Simulation summary

The band of the symmetric Si-Cl stretch of Cl bonded to Si (one mode per cell) at the reacting site after the step O-SiMe3* + Si2Cl6 → O-Si(SiCl3)Cl2* + SiMe3Cl (earlier: SiMe3(NMe2) binds at O-H and loses NMe2 as HNMe2; SiCl3 = trichlorosilyl) on α-cristobalite SiO2(101) with 4.9 single silanols per nm² (1.6 nm² cell) was studied in r2SCAN+rVV10 (remark: such values missed their lab check in r2SCAN+rVV10; the product may have lower forms; less sure, as it couples to atoms that were held), where its harmonic wavenumber equals 474 cm-1 and its harmonic wavenumber with D in place of H equals 472 cm-1.